monoclinic BiSbSeTe2 [Cm, no. 8], 2D form, 2-layer slab; SG4; computed minimum vertical band gap: 0.468 eV
LaAg3Al2 [P6/mmm]; GGA-PBEsol; electronic density of states near the Fermi level (within about 0.4 eV): 0.576 states/eV per atom
Na2HgF4 [C2/m], (001) surface, 15.3 Å film; HSE; ionization potential: 7.81 eV
tetragonal La5Ag4Cu [P4/mmm, no. 123], (101) face, 3.6 Å thick layer; r²SCAN; electronic density of states near the Fermi level (within about 0.2 eV): 1.341 states/eV per atom
hexagonal Mg2La [P6_3/mmc, no. 194], Cd_Mg (site 1 of 2), 1 out of 24; r²SCAN; electronic density of states near the Fermi level (within about 0.4 eV): 0.959 states/eV per atom
orthorhombic Mg2LaPd [Cmcm, no. 63], (100) face, 10.7 Å thick layer; r²SCAN; average nearest-neighbor distance ⟨dNN⟩: 2.797 Å; z_max − z_min of the slab's atomic positions: 8.702 Å; minimum interatomic distance: 2.688 Å
orthorhombic CrCo2 [Cmcm, no. 63], (010) face, 6.4 Å thick layer; GGA-PBEsol; average nearest-neighbor distance ⟨dNN⟩: 2.396 Å; z_max − z_min of the slab's atomic positions: 4.886 Å; minimum interatomic distance: 2.395 Å
hexagonal Co2Al5 [P6_3/mmc, no. 194], As_Co (12-fold site), 1 out of 8; OFR2; electronic density of states near the Fermi level (within about 0.4 eV): 0.306 states/eV per atom
tetragonal MgAl2Se4 [P-42m, no. 111], In_Al, 1 out of 8; evGW0@PBEsol; computed maximum gap around the Fermi energy: 2.990 eV; computed ε(lowest unoccupied) − ε(highest occupied): 2.990 eV
PdNb2Te6 [C2/m]; r2SCAN+rVV10; atomic volume: 27.3 Å³ per atom
tetragonal CdIn8 [I4/mmm, no. 139]; r²SCAN; electronic density of states near the Fermi level (within about 0.4 eV): 0.410 states/eV per atom
Pd2Ni2AgIn5 [P3m1]; optPBE-vdW; electronic density of states near the Fermi level (within about 0.2 eV): 0.433 states/eV per atom
Cs2LiFeCl6, (110)-oriented film, approx. thickness 14 Å, F instead of the outermost Cl; GGA-PBEsol; net spin moment: 0.50 μB per atom
rhombohedral K4CdBi2 [R-3m, no. 166], (11-20) face, 15.2 Å thick layer; N12-SX; computed E_gap: 0.66 eV
cubic FrSrF3 [Pm-3m, no. 221], V_Sr[0], pure-element reservoirs, 35-atom supercell; r²SCAN; ΔEf: 14.54 eV
tetragonal MnZn [P4/mmm, no. 123]; SOGGA; net spin moment: 1.58 μB per atom